{"compound": "C24H26Cd2N4O10", "space_group": "P-1", "system": "(-111)-oriented surface, H-terminated, with 2 H beneath, from the bulk band edges", "method": "r²SCAN+rVV10", "electron affinity χ [eV]": 2.6}
{"compound": "NiC2O4", "space_group": "P2_1/c", "system": "(010)-oriented surface, terminated by 2 O, with C beneath, from the bulk band edges", "method": "HSE06", "electron affinity χ [eV]": 4.2}
{"compound": "Co2IrO6", "space_group": "P4_2/mnm", "system": "(101)-oriented surface, O-terminated, with Co, O and O beneath, from the bulk band edges", "method": "r²SCAN+U", "electron affinity χ [eV]": 5.7}
{"compound": "half-Heusler TiPtSn", "system": "(100)-oriented surface, Pt-terminated, with TiSn beneath, from the bulk band edges", "method": "HSE06", "electron affinity χ [eV]": 3.7}
{"compound": "Ge5Si11", "space_group": "Cm", "system": "(100)-oriented surface, GeSi3-terminated, with GeSi3, GeSi3, GeSi3 and GeSi3 beneath, from the bulk band edges", "method": "r²SCAN", "electron affinity χ [eV]": 4.2}
{"compound": "BaSe", "space_group": "Pm-3m", "system": "(111) surface, ending in half a plane of Ba over Se, from the bulk band edges", "method": "HSE06", "electron affinity χ [eV]": 1.9, "experimental value": "BaSe (cubic, Fm-3m): electron affinity = 0.95 eV (298 K)"}
{"compound": "BiMnO(PO4)", "space_group": "P2_1/c", "system": "(010)-oriented surface, O-terminated, with O beneath, from the bulk band edges", "method": "r²SCAN+U", "electron affinity χ [eV]": 3.5}
{"compound": "KHoW2O8", "space_group": "C2/c", "system": "(001) surface, ending in O over O and O, from the bulk band edges", "method": "r²SCAN", "remark": "4f levels left out", "electron affinity χ [eV]": 3.7}
{"compound": "Bi3O5", "space_group": "P-1", "system": "(010)-oriented surface, Bi-terminated, with Bi, O and 2 O beneath, from the bulk band edges", "method": "HSE06", "electron affinity χ [eV]": 2.6}
{"compound": "Ca3CoIrO6", "space_group": "R-3c", "system": "(01-12)-oriented surface, O-terminated, with CaCo beneath, from the bulk band edges", "method": "r²SCAN", "electron affinity χ [eV]": 3.9}
{"compound": "Be2GeSiN4", "space_group": "I-4", "system": "(102)-oriented surface, Be2GeSiN4-terminated, with Be2GeSiN4 beneath, from the bulk band edges", "method": "HSE06", "electron affinity χ [eV]": 2.6}
{"compound": "AuScSnSeS2", "space_group": "Cmcm", "system": "(010)-oriented surface, Sn-terminated, with Au beneath, from the bulk band edges", "method": "HSE06", "electron affinity χ [eV]": 3.9}
{"compound": "SrB4O7", "space_group": "Pmn2_1", "system": "(100)-oriented surface, B-terminated, with 2 O beneath, from the bulk band edges", "method": "r²SCAN", "electron affinity χ [eV]": 0.2}
{"compound": "La2Al4O9", "space_group": "Pbam", "system": "(100)-oriented surface, terminated by La (out of LaAlO2), with AlO2 (out of LaAlO2) and 2 O beneath, from the bulk band edges", "method": "HSE06", "electron affinity χ [eV]": -1.6}
{"compound": "LaTiSbO6", "space_group": "P-31c", "system": "(10-10)-oriented surface, terminated by half a plane of La2O4, with TiSb beneath, from the bulk band edges", "method": "r²SCAN", "electron affinity χ [eV]": 3.3}
{"compound": "Gd4Zr3O12", "space_group": "P-1", "system": "(1-20) surface, ending in O over O and 2 O, from the bulk band edges", "method": "r²SCAN", "electron affinity χ [eV]": 1.8}